According to r²SCAN, monoclinic Ac4 Ag1 Cu3 O4 S3 Se1 [Cm] has a V/N of 19.0 Å³ per atom.
At the PBEsol+DMFT level, the (100) surface of FePtNi2 [I-4m2] (3.6 Å film) shows a maximum long-time d-shell magnetic moment in the paramagnetic phase of 2.901 Bohr magnetons and a highest instantaneous on-site magnetic moment of the d electrons of 3.007 Bohr magnetons.
At the r²SCAN level, tetragonal Mn1 Si1 Sr1(1 0 0) surface [P4/nmm] (5.9 Å film) (remark: doubtful: it includes the strain energy of another functional's geometry) shows a surface energy per unit area of 1.12 J/m².
According to PET-OMAD-S (machine-learned potential), cubic As1 Cu1 Zn1 [F-43m] has a minimum optical phonon frequency ω_min at the Γ point (imaginary modes negative) of 124.7 1/cm.
According to r²SCAN, V_O (q = 0) (3-fold site) in orthorhombic Bi1 O4 Ta1 [Pnc2] (24-atom cell, from the pure elements) has an energy of formation of 4.66 eV.
At the r²SCAN level, the (100) surface of Ca2Ag [I4/mmm] (3.7 Å film) (remark: doubtful) shows a density of states N(E) averaged over approximately EF ± 0.2 eV of 0.610 states/eV per atom.
At the HSE level, the (001) surface of WP4 [C2/c] (5.4 Å film) (remark: doubtful: it includes the strain energy of another functional's geometry) shows a surface energy per unit area of 1.20 J/m².
According to r²SCAN+SOC, V_Pd (q = 0) in tetragonal Ag4 Ba1 Pd2 [I4/mmm] (28-atom cell, from the pure elements) (remark: doubtful: it includes the strain energy of another functional's geometry) has an energy of formation of 1.57 eV.
According to r²SCAN-L, tetragonal Al1 Pd3(1 0 1) surface [I4/mcm] (6.7 Å film) has a density of states N(E) averaged over approximately EF ± 0.2 eV of 0.391 states/eV per atom.
According to HSE03, orthorhombic La2 Li1 Mg1 Rh2 Si4 [C222] has a V/N of 18.2 Å³ per atom.
At the r²SCAN level, In_Ge in cubic Ge3 P4 [P-43m] (1 in 24) shows a computed width of the largest electronic gap close to EF of 0.347 eV and a computed HOMO-LUMO gap of 0.000 eV.
At the r²SCAN level, orthorhombic Rh3 Ti1 Zr2(0 0 1) surface [Immm] (14.6 Å film) shows an E_vac − EF of 3.88 eV.